I/Ge(100), coverage 4.7 I nm⁻², adsorbed on the clean p(2×2) buckled-dimer reconstruction, 1.28 nm² slab cell by r2SCAN+rVV10 (remark: from a provisional projection) => mean ICOHP in the starting surface of the germanium–germanium back bonds that remain intact, surface Ge subsequently bonded to 1 added I -4.86 eV, final-state average ICOHP of the unbroken back bonds to Ge of surface Ge atoms having 1 added I neighbours -4.89 eV